{"compound": "monoclinic AuBr₃K", "space_group": "No. 12", "system": "(100) slab, film 10.8 angstroms in thickness", "method": "HISS", "remark": "doubtful: it includes the strain energy of another functional's geometry", "surface energy [J/m^2]": 0.12}